Within PET-OMAD-S (machine-learned potential), Pd₃InSn₂ (P6₃/mmc) is found to have a bulk modulus of 111 GPa.

Cs3KAg2Sb2 (Pm) was studied in PET-MAD-S 1.6+D3(BJ) (machine-learned potential), where its bulk modulus equals 17 GPa.